First-principles data

Calculations on the (100) surface of Cd5S4Se [Imm2] (8.3 Å film) with PBEsol yield a conduction band minimum below the vacuum level of 4.34 eV.
With LDA, we obtain for ordered Sn0.25Si0.25Ge0.5(11-20) [P3m1] (slab thickness 8.2 Å, H-passivated) a conduction band minimum below the vacuum level of 3.69 eV.
With r2SCAN+rVV10, we obtain for a 2D sheet of ordered SnS1.5Se0.5 [Cm] (thickness of 3 layers) (remark: doubtful) a conduction band minimum below the vacuum level of 5.14 eV.
With revTPSS, we obtain for a sheet of MoSeTe [P-3m1] (3 layers) (remark: doubtful) a conduction band minimum below the vacuum level of 4.46 eV.